Computed values

otherwise H-covered Ge(001) with a (2×1) reconstruction, reaction H* + Cl* → HCl(g) (recombinative desorption) at the two atoms of one dimer (Ge-H and Sn-Cl), 2.56 nm² slab cell / RPBE//r2SCAN+rVV10 (remark: not checked against measurements) / reaction energy with products at infinite separation: 1.29 eV / surface reaction energy excluding product desorption: 1.33 eV / desorption energy of the gaseous product: -0.05 eV
the gas-phase dissociative ionization e⁻ + SnHCl → SnH⁺ + Cl + 2 e⁻ / B2GP-PLYP-D3(BJ)//ωB97X-D3(BJ) (remark: not checked against measurements) / thermodynamic threshold (T = 0 K): 11.09 eV
gas-phase ion-pair formation e⁻ + Ru(CNMe) → Ru⁺ + CNMe⁻ (as loosely held pieces) + e⁻, CNMe: methyl isocyanide / r2SCAN-D4//ωB97X-D3(BJ) (remark: not checked against measurements; an atom's spin-orbit lowering may be too small) / thermodynamic threshold (T = 0 K): 9.79 eV
a shorted capacitor of tetragonal (P4mm) BaTiO3 (001) between SrO-ended SrRuO3(001) electrodes, 13 cation planes thick, ending in TiO2, cubic perovskite SrRuO3 strained to fit the film, abrupt single-domain model / RPBE on r2SCAN+rVV10 geometries (remark: not checked against measurements) / internal electric field along the film normal (positive along the polarization): -2.1 MV/cm
elemental silicon (Si), Ca in an interstitial position (Caᵢ), charge +1, spin 1/2, about C3v symmetry, nucleus: Si with 4 Si at 2.34 to 2.49 Å and 1 Ca at 2.81 Å, 2.81 Å from the atom with the most spin, mean of 3 alike / DD-PBE0 on HSE06 geometries (remark: probably depends on the cell's size) / site spin magnetisation (Voronoi-cell integration): 0.022 electrons
the reactant complex of the gas-phase oxidative addition Pt(CH3)2 + HI → PtH(CH3)2I, singlet / r2SCAN-D4//ωB97X-D3(BJ) (remark: not checked against measurements) / H_rel (298 K, separated reactants as zero): -50.7 kJ/mol
isolated system of one neutral lithium atom and one neutral sulfur atom, most stable electronic state found, E = 0 for the dissociated atoms / scalar-relativistic MP2 (remark: not checked against measurements) / interatomic potential energy U(r) at r = 0.7 Å: 55.96 eV / interatomic potential energy U(r) at r = 0.8 Å: 36.27 eV / interatomic potential energy U(r) at r = 0.9 Å: 24.83 eV / interatomic potential energy U(r) at r = 1 Å: 17.25 eV / interatomic potential energy U(r) at r = 1.1 Å: 11.56 eV / interatomic potential energy U(r) at r = 1.2 Å: 7.230 eV
O vacancy with added N near the amorphous SiO₂/amorphous InGaZnO₄ interface, 2.2 Å from interface 1 on the amorphous InGaZnO₄ side / r2SCAN meta-GGA (remark: one site in one model; the glass itself may hold the carrier; includes a wider rearrangement of the stack; the same calculation in HSE06 missed its lab check) / defect level (+2/-1) above E_V of a-InGaZnO₄: 0.92 eV
F⁺ fragment ion production via e⁻ + FeF₂(CO)₄ → FeF(CO)₄ + F⁺ + 2e⁻ in the gas phase / PBE0-D3(BJ)//ωB97X-D3(BJ) (remark: not checked against measurements; the double hybrid and the other functionals disagree; a ground state's spin is unsure) / thermodynamic threshold (T = 0 K): 20.52 eV
monoclinic zirconium(IV) oxide, Ge–C defect pair (Ge_Zr–C_O), charge -2, on the O site with 4 Zr at 2.15 to 2.27 Å, atom: C with 1 Ge at 1.90 Å and 3 Zr at 2.24 to 2.31 Å, part of the defect / PBEsol ΔSCF on r2SCAN geometries (remark: such values missed their lab check; less sure, as charge may have moved towards the hole) / ΔE_B(C 1s) relative to C_i (q = +4): -10.19 eV
Ir lattice-matched in-plane to an Al(110) substrate / GGA-PBEsol (remark: the same calculation in r2SCAN+rVV10 missed its lab check on wetting; the first layer mixes with or tears the substrate; includes a change of the substrate itself) / formation energy per atom of monolayer 1 relative to the unstrained bulk metal (negative = wetting): -1.56 eV / Δγ for the first monolayer, bulk-metal reference: -2.20 J/m2 / E_b(1 ML) = (E_slab + N E_atom − E_ML/slab)/N: 9.94 eV
antipolar Pbca phase of ZrO₂ with 3.12% Ge substitution on the cation sublattice, fully relaxed, single Zr₃₁GeO₆₄ SQS / r2SCAN+rVV10 / mean q_B(Ge): 2.48 e / mean q_B(Zr): 2.69 e / mean q_B(O): -1.34 e